Simulation summary

Compound  Space group  System  Method  Remark  Result
Hf3PtSe8  P-3m1  neutral native Hf interstitial, 36-atom cell  HSE06+D3(BJ)  -  calculated gap between filled and empty levels 0.000 eV
Sc3ZrSn2N2  P3m1  Nb-on-Zr substitution, 1 in 4  r2SCAN+SOC  doubtful: it includes the strain energy of another functional's geometry  substitution energy 1.11 eV
ZrCu2In  Fm-3m  -  GGA-PBEsol  -  density of states within about 0.2 eV of the Fermi level 0.330 states/eV per atom; mean Fermi velocity 6.900 10⁵ m/s
In2Se  P63/mmc  (0001) surface, 22.5 Å film  r2SCAN meta-GGA  -  density of states within about 0.2 eV of the Fermi level 0.245 states/eV per atom
TiSn3S2Se6  P3m1  Sc-on-Ti substitution, 1 in 4  rVV10  doubtful: the moment doesn't fit the electron count, so bands are partly filled on this k-mesh  net spin moment of the cell 0.581 μB; largest spin moment on one atom 0.050 μB
Ta3RhCo8  P2/m  Zr-on-Ta substitution (next to 10 Co and 2 Rh), 1 in 6  SOGGA  doubtful: it includes the strain energy of another functional's geometry  substitution energy 0.26 eV
(11-20)-oriented SrZn2In surface  R3m  6.6 Å film  vdW-DF3-opt1  -  work function 3.56 eV
YPd2Sn  P63/mmc  (10-10) surface, 11.8 Å film  r2SCAN meta-GGA  -  density of states within about 0.2 eV of the Fermi level 0.463 states/eV per atom
BaAgZn2  R-3m  neutral B interstitial, 32-atom cell  GGA-PBEsol  -  density of states within about 0.4 eV of the Fermi level 0.575 states/eV per atom
(11-20)-oriented Sc2NS surface  P6_3/mmc  6.6 Å film  HSE06 hybrid DFT  doubtful: it includes the strain energy of another functional's geometry  surface energy 1.68 J/m²
ordered Cs0.5K0.5NaTe  P4mm  neutral native K interstitial, 24-atom cell, from the pure elements  MACE-MPA-0 (machine-learned potential)  -  formation energy 0.33 eV
LaAuS2  C2/m  -  HSE06 hybrid DFT  -  calculated band gap 2.53 eV
ordered Ag2HgSi0.5Ge0.5S4  Pm  -  r2SCAN+rVV10  -  median energy of the optical transitions 5.314 eV
(010)-oriented Au2Cu13 surface  P-1  10.8 Å film  GGA-PBEsol  -  work function 4.69 eV
Ca2TiRh4As3  P-4m2  Pb-on-As substitution (4-fold site), 1 in 9  r2SCAN meta-GGA  -  lattice constant a 4.068 Å; lattice constant c 10.90 Å; mean distance from the doped site to its 4 nearest neighbours 2.702 Å; change in volume per atom 2.071 %
Mo3S2Se4  -  2D slab  HSE06 hybrid DFT  doubtful  electron affinity 3.63 eV